DFT results

With PBEsol, we obtain for neutral interstitial Sb in ordered In₀.₆₂₅Al₀.₃₇₅Sb (Cm) (48-atom cell) a maximum atomic displacement in the host lattice of 1.582 Å. Calculations on the neutral Ca vacancy in Ca₂YAu₃ intermetallic (Cmmm) (24-atom cell) with r2SCAN yield a maximum atomic displacement in the host lattice of 0.696 Å. With r2SCAN, we obtain for neutral interstitial B in Sc₂Rh₆B (scandium rhodium boride) (Fm-3m) (36-atom cell) a maximum atomic displacement in the host lattice of 0.303 Å. Calculations on a neutral Cd interstitial in Pb2CdSSe2 (Imm2) (30-atom cell) with r2SCAN yield a maximum atomic displacement in the host lattice of 1.503 Å. Calculations on neutral interstitial In in ordered In₀.₅Ga₀.₅P (Cm) (32-atom cell) with r2SCAN yield a maximum atomic displacement in the host lattice of 2.465 Å. Calculations on a neutral interstitial H atom in La₆TaO₁₂ (lanthanum tantalum oxide) (R-3) (38-atom cell) with r2SCAN yield a maximum atomic displacement in the host lattice of 0.237 Å. Calculations on a neutral interstitial F atom in Sn₃HfS₆Se₂ (C2/m) (24-atom cell) with r2SCAN yield a maximum atomic displacement in the host lattice of 1.740 Å. Calculations on a neutral interstitial O atom in Ni₂B (nickel boride) (Pnma) (24-atom cell) with r2SCAN yield a maximum atomic displacement in the host lattice of 0.421 Å. Calculations on neutral interstitial P in InGaAl₂P₄ (indium gallium aluminum phosphide) (I-4) (32-atom cell) with r2SCAN yield a maximum atomic displacement in the host lattice of 1.141 Å. With r2SCAN, we obtain for neutral interstitial O in Hf₂GeSiO₈ (Cmmm) (24-atom cell) a maximum atomic displacement in the host lattice of 0.616 Å. Calculations on a neutral Ge vacancy (site 3 of 4) in Sn3Ge4C (P3m1) (32-atom cell) with r2SCAN yield a maximum atomic displacement in the host lattice of 0.471 Å. With HSE06, we obtain for a neutral interstitial Cu atom in K₂AlH₅ (potassium aluminum hydride) (P4/mmm) (32-atom cell) a maximum atomic displacement in the host lattice of 0.276 Å.